As3 La1 Th2(1 0 5) surface (#71)
functional: r2SCAN+rVV10
WF: 2.9 eV

Cu1 Ga2 Zr1(2 1 1) surface (#123)
functional: r2SCAN meta-GGA
WF: 3.8 eV

Co1 Ge1 Tm1(1 0 1) surface (#62), nonmagnetic calculation
functional: GGA-PBEsol
WF: 3.1 eV

Pd1 Se2 Sn1(2 0 -1) surface (#12)
functional: r2SCAN+rVV10
WF: 4.5 eV

Si2 Th1 W1(1 0 3) surface (#62)
functional: r2SCAN+rVV10
WF: 3.9 eV

Rh4 Ru1(1 2 1) surface (#87)
functional: r2SCAN meta-GGA
WF: 5.1 eV

Al1 Ta1 Zn1(0 1 0) surface (#38)
functional: r2SCAN meta-GGA
WF: 4.5 eV

Al3 Co1 Lu2(11-22) surface (#194)
functional: r2SCAN meta-GGA
WF: 3.8 eV

Cu2 K2 Te5(1 1 1) surface (#63)
functional: r2SCAN meta-GGA
WF: 4.6 eV

Fe3B2 (P4/mbm), (301) surface
functional: r2SCAN meta-GGA
WF: 4.8 eV

orthorhombic WB(0 1 0) surface
functional: r2SCAN meta-GGA
WF: 4.6 eV

orthorhombic perovskite CaVO3(1 2 1) surface
functional: GGA-PBEsol
WF: 4.0 eV

Fe1 P1 Ta1(0 1 3) surface (#62), nonmagnetic calculation
functional: r2SCAN meta-GGA
WF: 4.3 eV

Pt1 Si1 Sr1(2 1 0) surface (#198)
functional: r2SCAN meta-GGA
WF: 3.5 eV

In6 Te7(1 0 -2) surface (#11)
functional: r2SCAN+rVV10
WF: 5.0 eV

Al5 Co6 Mn1(0 1 0) surface (#65)
functional: r2SCAN meta-GGA
WF: 4.9 eV